First-principles data

We ran PBEsol on AlZnPdRh in P4mm and found that its C13 is 160.0 GPa, its C33 is 234.7 GPa, its C44 is 101.6 GPa, its directionally averaged bare plasma frequency is 5.340 eV, its Drude plasma frequency for light polarized in the basal plane is 5.703 eV and its mean ρ0 × λ over crystal directions is 13.80 10⁻¹⁶ Ω m².
We ran r²SCAN on Mn₂YO₆ in P3̄1m and found that its C13 is 119.7 GPa, its C33 is 214.2 GPa, its C44 is 76.26 GPa, its largest local spin magnetic moment μ_spin is 2.297 μ_B, its Poisson's ratio from the Hill-averaged bulk and shear moduli is 0.328 and its polycrystalline longitudinal sound velocity is 7.348 km/s.
When GaZn₂Sc in P4/mmm is calculated with PBEsol, the C13 is 60.27 GPa, the C33 is 135.8 GPa, the C44 is 65.89 GPa, the directionally averaged bare plasma frequency is 6.185 eV, the Drude plasma frequency for light polarized in the basal plane is 6.114 eV and the c-axis Drude plasma frequency is 6.325 eV.
We ran PBEsol on BeAg2GeSe4 in I-4 and found that its C13 is 53.50 GPa, its C33 is 72.77 GPa, its C44 is 22.38 GPa, its Poisson's ratio from the Hill-averaged bulk and shear moduli is 0.358, its polycrystalline longitudinal sound velocity is 3.972 km/s and its speed of sound (shear waves, polycrystal) is 1.867 km/s.
When TiSiC₂ in P4̄m2 is calculated with PBEsol, the C13 is 138.2 GPa, the C33 is 300.3 GPa, the C44 is 47.15 GPa, the Poisson's ratio from the Hill-averaged bulk and shear moduli is 0.363, the polycrystalline longitudinal sound velocity is 8.627 km/s and the speed of sound (shear waves, polycrystal) is 4.005 km/s.
When Be₄CsP₃ in P4/mmm is calculated with PBEsol, the C13 is 25.64 GPa, the C33 is 90.33 GPa, the C44 is 40.29 GPa, the Poisson's ratio from the Hill-averaged bulk and shear moduli is 0.190, the polycrystalline longitudinal sound velocity is 5.933 km/s and the speed of sound (shear waves, polycrystal) is 3.671 km/s.
We ran HSE06 on ZnTiZr in I4mm and found that its C13 is 91.35 GPa, its C33 is 153.3 GPa, its C44 is 108.9 GPa, its Poisson's ratio from the Hill-averaged bulk and shear moduli is 0.265, its polycrystalline longitudinal sound velocity is 5.598 km/s and its speed of sound (shear waves, polycrystal) is 3.164 km/s.
We ran PBEsol on Al₂Co₃V in P4/mmm and found that its C13 is 167.2 GPa, its C33 is 287.5 GPa, its C44 is 133.6 GPa, its largest local spin magnetic moment μ_spin is 0.699 μ_B, its Poisson's ratio from the Hill-averaged bulk and shear moduli is 0.302 and its polycrystalline longitudinal sound velocity is 6.825 km/s.